Calculated properties

arsenic dangling bond backed by two Ga atoms and one As atom, near an Al₂O₃/GaAs(001) (As-terminated) interface, 1.6 Å into the GaAs from interface 2, the lower As-terminated (001) face of GaAs against Al2O3, total charge 0, reaction: As-H + H2O → As-OH + H2 | r2SCAN+rVV10 (remark: one path at one site in one model; an end point may not be fully relaxed; not checked against measurements) | final-state energy relative to the isolated neutral passivated site and gas-phase H₂O -0.37 eV
germanium dangling bond with two Si back-bonds and one Ge back-bond near the SiO₂/Si₀.₂₅Ge₀.₇₅(001) interface, Si₀.₂₅Ge₀.₇₅ relaxed, 0.9 Å into the Si0.25Ge0.75 from interface 1, total charge 0, reaction: Ge-H + H2O → Ge-OH + H2 | RPBE (remark: one path at one site in one model; an end point may not be fully relaxed; the products have a lower arrangement; not checked against measurements) | final-state energy relative to the isolated neutral passivated site and gas-phase H₂O 1.21 eV